Calculations on C32H30S2 in P-1 with r2SCAN+rVV10 yield a formation energy of -0.01 eV per atom.

Calculations on SbSe in C2/m with HSE06 yield a calculated band gap of 0.00 eV.

With r2SCAN, we obtain for ScZrGaAl in P2/m a states at the Fermi level per eV per atom of its element (Sc 3d) of 0.74, a states at the Fermi level per eV per atom of its element (Zr 4d) of 0.86, a states at the Fermi level per eV per atom of its element (Ga 4s) of 0.027, a states at the Fermi level per eV per atom of its element (Ga 4p) of 0.23 and a states at the Fermi level per eV per atom of its element (Al 3p) of 0.24.

Calculations on Ga2TeSeS in Cc with r2SCAN yield a r2SCAN gap without the coupling of 1.83 eV.

Calculations on Li3AlSb2 in Ibam with r2SCAN yield an energy above hull of 36 meV/atom, a cohesive energy of 2.80 eV/atom, a density of 3.67 g/cm³ and a formation energy with spin-orbit coupling of -0.565 eV/atom.

With r2SCAN, we obtain for MgNi4Ga8 in I4/mmm a quadrupole coupling size (Ni) of 9.88 MHz and a highest NQR line (Ni) of 4.96 MHz.

Calculations on Li4CuNpO6 in C2 with HSE06 yield a calculated band gap of 2.99 eV.

With HSE06, we obtain for Sr2FeNbO6 in P4/mmm a calculated least direct gap of 3.21 eV.

Calculations on Sc5Rh2In4 in Pbam with r2SCAN yield a nearest neighbours (Sc–Rh) of 2.61 Å, a nearest neighbours (Rh–In) of 2.86 Å and a nearest neighbours (Sc–In) of 3.03 Å.

Calculations on Zr2CuAs3 in P-4m2 with r2SCAN yield a plasma frequency of 4.10 eV, a rms Fermi velocity of 6.78 ×10⁵ m/s, a resistivity times mean free path of 21.5 ×10⁻¹⁶ Ω m², a lowest plasma frequency of 2.09 eV, a highest plasma frequency of 4.80 eV and a resistivity times mean free path along best axis of 16.5 ×10⁻¹⁶ Ω m².

Calculations on the 121Sb Mössbauer spectrum of Sr2CaSbO6 in P21/c with r2SCAN yield an isomer shift against InSb (Sb) of 8.43 mm/s, a quadrupole coupling (Sb) of 0.84 mm/s, a field gradient Vzz (Sb) of -1.91 ×10²¹ V/m² and a field gradient's asymmetry (Sb) of 0.76.

Calculations on Y6FeSn2 in P-62m with r2SCAN yield a mean Bader charge (Y) of 1.30 e, a mean Bader charge (Fe) of -3.03 e and a mean Bader charge (Sn) of -2.40 e.